Computed values

orthorhombic RaGeSi5N8 (Pmn21)
functional: HSE06
formation energy: -1.07 eV per atom

hexagonal CsAcS2 (P63/mmc)
functional: r²SCAN
formation energy: -2.18 eV per atom

monoclinic ZrGe7O16 (C2)
functional: HSE06
formation energy: -1.88 eV per atom

tetragonal CsTaAs2 (I-42d)
functional: r2SCAN+rVV10
volume: 36.9 Å³ per atom